chalcopyrite CdGeP2 [I-42d] / HSE06 with spin-orbit coupling where it matters, at 300 K / hole density-of-states effective mass (HSE06) 0.34 m_0
ordered MgTe0.75S0.25 [Pmm2, #25] / HSE06 with spin-orbit coupling where it matters, at 300 K / hole density-of-states effective mass (HSE06) 1.70 m_0
B20 RuSi / HSE06 with spin-orbit coupling where it matters, at 300 K / hole density-of-states effective mass (HSE06) 2.49 m_0
HgAl2Te4 [I-4] / HSE06 with spin-orbit coupling where it matters, at 300 K / hole density-of-states effective mass (HSE06) 0.39 m_0
InGa2N3 [Cmc21] / HSE06 with spin-orbit coupling where it matters, at 300 K / hole density-of-states effective mass (HSE06) 2.06 m_0
Ag4CdGe2S7 [Cc] / HSE06 with spin-orbit coupling where it matters, at 300 K / hole density-of-states effective mass (HSE06) 2.45 m_0
ordered ZnSnAs0.5P1.5 [C2, #5] / HSE06 with spin-orbit coupling where it matters, at 300 K / hole density-of-states effective mass (HSE06) 0.49 m_0
CdSr2SbP [Cmc21, #36] / HSE06 with spin-orbit coupling where it matters, at 300 K / hole density-of-states effective mass (HSE06) 0.61 m_0
AlZnAsS [R3m, #160] / HSE06 with spin-orbit coupling where it matters, at 300 K / hole density-of-states effective mass (HSE06) 0.54 m_0
CuLuSrS3 [Cmcm, #63] / HSE06 with spin-orbit coupling where it matters, at 300 K / hole density-of-states effective mass (HSE06) 1.12 m_0
In3AgAs2Se2 [P-4m2, #115] / HSE06 with spin-orbit coupling where it matters, at 300 K / hole density-of-states effective mass (HSE06) 0.45 m_0
hexagonal InGaO3 [P63/mmc] / HSE06 with spin-orbit coupling where it matters, at 300 K / hole density-of-states effective mass (HSE06) 7.53 m_0
ordered BeGe0.5Si0.5P2 [I-4, #82] / HSE06 with spin-orbit coupling where it matters, at 300 K / hole density-of-states effective mass (HSE06) 0.68 m_0
AlN [F-43m] / HSE06 with spin-orbit coupling where it matters, at 300 K / hole density-of-states effective mass (HSE06) 6.77 m_0
ordered Hg0.5Cd0.5Se0.5S0.5 [R3m, #160] / HSE06 with spin-orbit coupling where it matters, at 300 K / hole density-of-states effective mass (HSE06) 0.49 m_0
Cu4CdZnSn2S8 [P-42m] / HSE06 with spin-orbit coupling where it matters, at 300 K / hole density-of-states effective mass (HSE06) 1.55 m_0